r2SCAN+rVV10 run on LiHgNpCl6 [P312] finished: electron effective mass in the ab plane = 0.93 m₀, electron effective mass along the c axis = 0.72 m₀
r2SCAN+rVV10 run on KInCl3 [P-3] finished: electron effective mass in the ab plane = 1.5 m₀, electron effective mass along the c axis = 0.67 m₀
r2SCAN+rVV10 run on monoclinic Sr4NpN4 [C2/m] finished: conduction-band effective mass at 6° from the a axis = 0.62 m₀, electron effective mass along the b axis = 0.74 m₀, effective mass of electrons at an angle of 6° to the normal of the ab plane = 2.4 m₀
r²SCAN run on orthorhombic ThH2S [Pmmn] finished: electron effective mass along the b axis = 0.93 m₀, electron effective mass along the c axis = 0.95 m₀, electron mass parallel to the a-axis = 1.3 m₀
r2SCAN+rVV10 run on triclinic C32H30Mn2N2O10 [P-1] finished: electron effective mass me* (2° off the b-axis) = 40 m₀
r2SCAN+U+rVV10 run on orthorhombic K5CrCl8 [Cmmm] finished: electron effective mass along the b axis = 39 m₀, electron mass parallel to the a-axis = 39 m₀
r²SCAN run on triclinic Ag9BS6 [P1] finished: me* (14° from [111]) = 0.15 m₀, me* (14° from [01−1]) = 0.19 m₀, conduction-band effective mass at 10° from the a axis = 0.21 m₀
r2SCAN+rVV10 run on Cs2NpI2Br4 [I4/mmm] finished: electron effective mass in the ab plane = 6.9 m₀, electron effective mass along the c axis = 3.2 m₀
r²SCAN run on triclinic MgAl2(AsO4)2(OH)2·8H2O [P-1] finished: conduction-band effective mass at 15° from the a axis = 0.47 m₀, effective mass of electrons (20° from the normal to the a–c plane) = 0.52 m₀, effective mass of electrons along the ab-plane normal = 0.58 m₀
r²SCAN run on monoclinic Na3Pb2NbS6 [C2/m] finished: electron effective mass along the b axis = 1.8 m₀, conduction-band effective mass at 5° from the a axis = 2.4 m₀, effective mass of electrons at an angle of 5° to the normal of the ab plane = 3.0 m₀
r²SCAN run on monoclinic CsCu3Zn2V2O10Cl [C2] finished: electron mass 8° off the c-axis = 3.0 m₀, electron effective mass m* along a direction tilted 8° from the reciprocal axis a* = 4.1 m₀, electron effective mass along the b axis = 6.4 m₀
r2SCAN+rVV10 run on monoclinic GaSbI [C2/m] finished: electron effective mass along the b axis = 0.18 m₀, me* (22° from [101]) = 0.46 m₀, me* (21° from [10−1]) = 0.80 m₀
r2SCAN+rVV10 run on triclinic C14H13NO5 [P-1] finished: me* (12° from [1−10]) = 6.5 m₀, me* (22° from [11−1]) = 31 m₀, me* (18° from [111]) = 37 m₀
r2SCAN+rVV10 run on K2CrHf2Se6 [C2/m] finished: conduction-band effective mass at 2° from the a axis = 1.0 m₀, electron effective mass along the b axis = 1.5 m₀, effective mass of electrons at an angle of 2° to the normal of the ab plane = 21 m₀
r²SCAN run on tetragonal InAsO4 [I4_1/amd] finished: electron effective mass in the ab plane = 0.29 m₀, electron effective mass along the c axis = 0.22 m₀
r2SCAN+rVV10 run on monoclinic ordered SrSe0.75S0.25 [P2/c] finished: me* (5° from [101]) = 0.39 m₀, electron mass transverse to that direction = 0.40 m₀